Computed values

At the r²SCAN level, YMg3Rh4 (space group P4/mmm) shows a volume-normalised absorption cross-section of a small spherical particle in water over 400–700 nm of 22 μm²/μm³ and a volume-normalised absorption cross-section of a small spherical particle in water over 700–1350 nm of 6.6 μm²/μm³.